First-principles data

With r2SCAN+rVV10, we obtain for an Al atom (in C3H7AlO; bonded to O, and to 3 O of the surface) of the adsorbed product of the step O-H* + O-AlMe(OiPr)* → (O)2Al(OiPr)* + CH4 (earlier: AlMe2(OiPr) monomer binds at O-H and loses Me as CH4) on amorphous SiO<sub>2</sub> with a surface OH density of 4.1 nm⁻² (coverage = 0.69/nm2) (remark: one small patch, and a learned potential made the glass; the surface is metastable, as it has a lower form; the product may have lower forms) a r(Al-O) of 1.71 angstrom, a shortest Al–O bond length to the surface of 1.70 angstrom, a longest Al–O(surf) bond length of 1.94 angstrom and a z coordinate relative to the highest non-hydrogen atom of the slab without adsorbate of 0.2 angstrom. Calculations on Ga on As's site in zinc-blende GaAs (space group F-43m) (charge +1, spin 3/2, about Td symmetry, nucleus: Ga with 4 Ga at 2.56 to 2.59 Å, part of the defect and with the most spin) with HSE06 (remark: the ground state is unsure) yield a N↑ − N↓ in the atom's Voronoi cell of 0.782 electrons, a s-projected spin magnetization within the atom's PAW sphere of -0.008 electrons, a p-orbital spin population in the atom's PAW sphere of 0.639 electrons and a d-orbital spin population in the atom's PAW sphere of 0.029 electrons. With rev-vdW-DF2, we obtain for the transition state for diffusion of S into the Rh(111) surface (1.8 S atoms/nm², between its most stable site up to 2.15 Å deep and that 2.15 to 4.3 Å deep) (remark: the saddle leads to a state with a displaced host atom) a Δr<sub>max</sub> (host atoms) of 1.84 angstrom and an elastic strain energy stored in the host lattice of 5.78 eV. Calculations on the reaction Ru(CO)4* → Ru(CO)3* + CO* on Ru(0001) precovered with 7.9 O per nm² (1.02 nm² cell) with RPBE//rev-vdW-DF2 yield a reaction barrier measured from the adsorbed reactant of 0.10 eV, a reverse activation barrier from the separately adsorbed products of 0.47 eV and an energy of the activated complex relative to the reactant in the gas phase of -0.79 eV. With PBEsol, we obtain for the band of the scissor of SiH2 bonded to C and Si (one mode per cell) at the reacting site before the step SiH2CH3* → SiH* + CH4(g) (at two bonded surface atoms (Si-SiH2CH3 and Si-H)) on otherwise H-saturated Si(110) surface (simulation cell of 1.3 nm²) an ω<sub>harm</sub> of 878 cm-1. With PBE0-D3(BJ), we obtain for gaseous AlMeCl2(NH2Me) a permanent electric dipole moment of 6.17 D, an ε<sub>HOMO</sub> of -7.91 eV, a theoretical HOMO/LUMO gap, ΔE<sub>H</sub>-L of 7.10 eV, a zero point energy of 281.5 kJ mol⁻¹, a standard molar entropy S°_m(298 K) of 417 J/(mol K) and a wavenumber of the strongest IR-active mode in the harmonic approximation of 711 cm-1. Calculations on the reaction Ru(OH)* → RuO* + H* on Al-terminated RuAl(100) with harmonic transition-state theory on rev-vdW-DF2 (remark: this method missed its lab check on barriers) yield a log10 k<sub>fwd</sub> (s⁻¹) at 200 °C of 1.8, a log10 k<sub>fwd</sub> (s⁻¹) at 300 °C of 3.5, a log10 k<sub>fwd</sub> (s⁻¹) at 400 °C of 4.7 and a log10 k<sub>b</sub> (s⁻¹ per site, unit coverages) at 300 °C of 4.6. With HSE06 on r2SCAN+rVV10 geometries, we obtain for a stack of MoSe2, WSe2 and WSe2 (bottom to top) in AbA CaC BcB stacking (site letters run upward, cations lowercase and anions uppercase, layers constrained to equal in-plane lattice constants) (remark: not checked against measurements) a theoretical bandgap of 1.58 eV. Calculations on the gas-phase dissociative ionization e⁻ + BH(OH2) → B(OH2) + H⁺ + 2 e⁻ with r2SCAN-D4//ωB97X-D3(BJ) (remark: not checked against measurements; a structure keeps a stray imaginary mode; the neutral has a lower form) yield an E<sub>th</sub> (thermochemical, 0 K) of 17.06 eV. With HSE06, we obtain for amorphous indium gallium oxide (1:5 In:Ga) with one O replaced by F (in place of an O atom that had three Ga neighbors at 1.87, 1.91 and 1.92 Å, Fermi level at the bottom of the conduction band, with 1/2 F<sub>2</sub> and 1/2 O<sub>2</sub> as references) (remark: a learned potential made the glass; not checked against measurements; one site in one model; includes a lasting rearrangement of the glass) a formation energy in charge state +1 of -0.49 eV and a formation energy in charge state -1 of 1.00 eV. Calculations on the aqueous Si(OH)<sub>2</sub>F-OSi(OH)<sub>3</sub> + NH<sub>3</sub> reaction (Si–O cleavage, SiO<sub>2</sub> cluster model) (3 added explicit waters, c(etchant) = 1 mol/L, along the associative path) with LC-ωPBE-D3(BJ)/SMD//B3LYP-D4 (remark: this method missed its lab check) yield a ΔG(separated reactants → adduct IM3) at 25 °C of 74.1 kJ mol⁻¹, a fourth transition-state free energy with respect to infinitely separated reactants (silicon–oxygen bond cleavage, 25 °C) of 82.7 kJ mol⁻¹ and a G(product complex) − G(separated reactants) at 25 °C of 24.0 kJ mol⁻¹. Calculations on the gas-phase ion-pair dissociation e⁻ + GeO(OH)<sub>2</sub> → Ge(OH)<sub>2</sub>⁺ + O⁻ + e⁻ with PBE0-D3(BJ)//ωB97X-D3(BJ) (remark: not checked against measurements) yield an E<sub>th</sub> (thermochemical, 0 K) of 11.60 eV. Calculations on antipolar orthorhombic (Pbca) ZrO<sub>2</sub> doped with 12.5 cat.% Yb, charge-compensated by oxygen vacancies on 3.12% of the O sites (relaxed lattice parameters and positions (zero stress), one Zr<sub>28</sub>Yb<sub>4</sub>O<sub>62</sub> SQS, no configurational averaging) with r2SCAN (remark: not checked against measurements; 4f levels left out) yield a theoretical bandgap (counting any defect levels) of 4.22 eV. Calculations on silver replacing lead in orthorhombic perovskite lead zirconate (space group Pbam) (4h Wyckoff site, 8 O neighbours, mean distance 2.73 Å) with HSE06 yield a shortest Ag–O bond length, q = +1 of 1.97 angstrom, a distance of the Ag atom from the lattice site, charge +1 of 1.34 angstrom, a shortest Ag–O bond length, q = -1 of 2.46 angstrom, a distance of the Ag atom from the lattice site, charge -1 of 0.11 angstrom, a shortest Ag–O bond length, q = -3 of 2.98 angstrom and a distance of the Ag atom from the lattice site, charge -3 of 0.83 angstrom. Calculations on the reaction Mg-O + H2O → Mg-OH + H-O of one molecule with one Mg-O bond in MgAl<sub>2</sub>O<sub>4</sub> (amorphous) (average of 3 typical bonds) with r2SCAN+rVV10 (remark: barely checked against measurements; a learned potential made the glass; probably about 0.2 eV too low, to judge by coupled cluster on molecules; the search is unsure in glasses with a metal; at some sites the attacked bond doesn't fully break) yield an E<sub>TS</sub> (vs. free gas + empty glass) of 1.03 eV. Calculations on the reaction O-H* + HfCp2Cl2 → O-Hf(C5H5)Cl2* + CpH (HfCp2Cl2 = dichlorobis(cyclopentadienyl)hafnium) on amorphous MoO3 with 4.1 OH per nm² (a model of molybdenum's native oxide) (1.46 nm² cell) with r2SCAN+rVV10 (remark: this method missed its lab check on barriers; from a constrained structure, not a true saddle; one patch of a glass that a learned potential made) yield an activation energy E<sub>a</sub> referenced to the adsorbed state of 1.12 eV and a transition-state energy relative to the separated reactants of 0.09 eV. With r2SCAN+rVV10, we obtain for the reaction SiH3CH3(g) + H* → SiH2CH3* + H2(g) (exchange with a surface group; the two bonds swap partners) at a surface Ge atom next to Ge on Si(001)-2×1 with H termination (simulation cell of area 2.36 nm²) a final-state Si–Ge bond length (new bond) of 2.38 angstrom. With HSE06, we obtain for an oxygen divacancy in MgO (magnesium oxide) (space group Fm-3m) (charge +1, spin 1/2, about D2h symmetry, nucleus: Mg with 5 O at 2.05 to 2.10 Å, 3.09 Å from the atom with the most spin, mean of 4 alike) (remark: the isotropic part lacks core polarization) a smallest-magnitude principal value of the ²⁵Mg hyperfine tensor of -6.84 MHz, an intermediate-magnitude principal value of the ²⁵Mg hyperfine tensor of -6.85 MHz and a largest-magnitude principal value of the ²⁵Mg hyperfine tensor of -9.70 MHz. Calculations on N on O's site in amorphous In-Ga-Zn oxide (In:Ga:Zn = 1:1:2) (mean over sites) with r2SCAN (remark: a learned potential made the glass; not checked against measurements, and a related check on crystals missed; a single hole may be bound too weakly) yield a defect correlation energy U_eff of 0.36 eV. Calculations on a regular Si-O bond near the interface of SiO2 on the polar faces of 4H-SiC (0.1 Å into the amorphous SiO2 from interface 1, the Si face, (0001), of 4H-SiC against SiO2, total charge 0, reaction: Si-O + H2 → Si-H + H-O) with HISS + transition-state theory with a kT/h prefactor (remark: one path at one site in one model; not checked against measurements) yield a log10(k<sub>rev</sub>/s⁻¹) with zero-point energy correction at 125 °C of 3.4 and a log10(k<sub>rev</sub>/s⁻¹) with zero-point energy correction at 400 °C of 7.5. Calculations on the aqueous oxidation of the Ge-Ge bond of GeH2(GeH3)-GeH3 (a cluster model of germanium) by H2O2 with F⁻ (+3 explicit H2O, [preassociated etchant] = 1 M, one-step oxidation) with ωB97M-V/SMD//B3LYP-D4 (remark: this method missed its lab check; probably too high, as this functional overestimates saddles with a long O-O bond; ωB97M-V's barriers for Ge and SiGe are far above those from measured etch rates) yield a ΔG‡(25 °C, largest rise from reactants or any earlier minimum) of 171.9 kJ mol⁻¹ and a log10 of the Eyring rate constant per bond (s⁻¹) at 25 °C and 1 M preassociated etchant of -17.3. Calculations on lone iridium adatom on suspended monolayer 1H-MoSe<sub>2</sub> with one oxygen dopant replacing an Se atom of the upper face with RPBE on r2SCAN+rVV10 geometries (remark: not checked against measurements; a trap on the path costs more to leave; from below, a trap on the path costs more to leave) yield an E<sub>a</sub> for penetration of the sheet from above, from the landing site of 0.97 eV and an E<sub>a</sub> for penetration of the sheet from below, from the landing site of 1.45 eV. With r2SCAN ΔSCF on r2SCAN+rVV10 geometries, we obtain for a surface Al atom (bonded to 3 O, and to C and Zn of the adsorbate; 0.3 Å above the adsorbate-free surface's top heavy atom) beside intact adsorbed ZnEt2 on bare alpha-Al<sub>2</sub>O<sub>3</sub> (0001) (coverage = 0.73/nm2) (remark: its lab check passed, but had no case like this; at best metastable, as a reacted form is lower) a ΔBE(Al 2p3/2) vs. the substrate peak of 0.13 eV, an Al 2p3/2 core-level shift excluding final-state screening, relative to the same line of the substrate of -0.11 eV and a final-state component of the Al 2p3/2 CLS (referenced to the substrate line) of 0.24 eV. With HSE06 (partly with r2SCAN force constants) + T-matrix and Boltzmann transport, we obtain for silicon replacing zinc in ZnInGaO<sub>4</sub> (indium gallium zinc oxide) (space group R3m) (modeled as ordered, 1 x 10^20 defects per cm^3 of charge +2, ignoring phonon scattering by free carriers, mean over all directions) (remark: the same calculation in r2SCAN missed its lab check on dopants that give free carriers; the real, disordered material conducts heat much less well) a phonon thermal conductivity at 300 K with the defect's mass mismatch but unchanged force constants of 24.3 W m⁻¹ K⁻¹. Calculations on tetragonal (P42/nmc) HfO2 with Ce on 6.25% of the cation sites (clamped to the polar phase's (111) plane at -2% biaxial strain, in its own lowest orientation, one quasi-random Hf30Ce2O64 cell) with HSE06 on r2SCAN+rVV10 geometries (remark: not checked against measurements; the tetragonal cell is distorted, and is tetragonal only on average) yield a highest occupied level relative to that of the polar Pca2_1 film, aligned at the anions of -0.13 eV and a conduction band minimum relative to that of the polar Pca21 film (aligned at the anions) of -0.25 eV. With ωB97M-V/SMD//B3LYP-D4, we obtain for the Ga-P hydrolysis step in acidic wet etching of GaP (modeled by the Ga(OH)<sub>2</sub>(H<sub>2</sub>O)-PH<sub>2</sub> cluster) with aqueous H<sub>3</sub>O⁺ (with 2 extra water molecules treated explicitly, 1 mol L⁻¹ etchant, via hydrolysis) (remark: this method missed its lab check; the metal has fewer neighbors than in many solids, so may react far more easily than its film; the metal may hold too few waters; ωB97M-V's barriers on metals are below measured ones) a gas-phase electronic energy component of the Gibbs free energy of activation at 25 °C of 111.3 kJ mol⁻¹, an implicit-solvent correction to the activation free energy at 25 °C of -33.5 kJ mol⁻¹, a ΔZPE term of the free-energy barrier ΔG‡ at 25 °C of -11.1 kJ mol⁻¹, a thermal enthalpy component of the free energy barrier at 25 °C of -2.3 kJ mol⁻¹ and an entropy term (-TΔS) of the free energy barrier at 25 °C of 6.1 kJ mol⁻¹. With r2SCAN, we obtain for interstitial O at the coincidence interface of C54 TiSi2(001) with bcc Ta(110) (solute coverage of one atom per 1.18 nm², 6 surface cells matched to 15, twisted by 10.7°, Ta under 1.6% and 0.2% strain, shortest axis taken as a and longest as c) (remark: this method missed its lab check; an idealized interface, with no sites tried inside the Ta; the conductor would break within itself first) a free-surface minus interface segregation energy per solute atom (Rice-Wang, negative = embrittling), with the solute on the Ta fracture surface of -1.50 eV and a segregation-induced change in ideal work of fracture per unit area, solute ending up on the Ta fracture surface of -0.20 J/m². Calculations on the second transition state for H<sub>3</sub>PO<sub>4</sub>-assisted hydrolysis of the Si–N bond in the SiCN cluster model Si(CH<sub>2</sub>SiH<sub>3</sub>)(OH)<sub>2</sub>-NHSiH<sub>3</sub> in aqueous solution (3 further explicit waters, etchant at 1 mol/L, associative path; at this point: H transfer) with ωB97M-V/SMD//B3LYP-D4 yield a WBI of the Si–N bond to the leaving group of 0.37, an intrinsic atomic orbital partial charge on the central silicon atom of 1.74 e and a q<sub>IAO</sub>(leaving N) of -0.94 e. Calculations on a Zn atom (bonded to 3 O and 1 H; to 4 O without the defect; 1.81 Å from the defect) at an O vacancy holding one H (charge -1; as H on metal; the missing O was bonded to 1 In, 1 Ga and 2 Zn; nearest metals In at 1.9 Å, Ga at 1.9 Å, Zn at 2.4 Å, Zn at 2.4 Å and Zn at 3.4 Å) in In-Ga-Zn oxide (amorphous, 2:1:3 metal atomic ratio) with LAK on r2SCAN geometries (remark: such values missed their lab check; a learned potential made the glass; it may ionize in a larger cell; metals trap two of the electrons, and in HSE06 such forms are almost never as stable as charge +1) yield a ⁶⁷Zn quadrupole coupling constant (C_Q) of 37.6 MHz. With DD-RSH-CAM, we obtain for aluminum replacing silicon in alpha-silicon nitride (space group P31c) (Wyckoff position 6c, coordinated by 4 N at an average distance of 1.73 Å) (remark: a lower state may be missing; this method missed its lab check on levels) a free-to-bound emission linewidth at 300 K (electron capture in charge state 0) of 0.73 eV. Calculations on the reaction Si(OH)(OtBu)3 → C12H27O4Si* + H* (by C-H scission; Si(OH)(OtBu)3 = tris(tert-butoxy)(hydroxy)silane) on bare tungsten(110) (supercell area of 1.13 nm²) with optB88-vdW//r2SCAN+rVV10 (remark: r2SCAN+rVV10 missed its lab check on barriers; crowded by its periodic images; the adsorbed molecule has a nearly broken bond) yield an activation energy E<sub>a</sub> referenced to the adsorbed state of 0.53 eV. With PBEsol on rescaled r2SCAN geometries (VASP), we obtain for N_Ge at the (111) intrinsic stacking fault in Ge (germanium) (space group Fd-3m) (charge state +1, relative to its bulk site) (remark: not checked against measurements) an E<sub>site</sub> at d = 0.4 Å from the fault center (hexagonal layer) of -0.018 eV, an E<sub>site</sub> at d = 2.9 Å from the fault center (hexagonal layer) of 0.024 eV and a site energy at 3.7 Å from the fault center (cubic stacking) of -0.012 eV.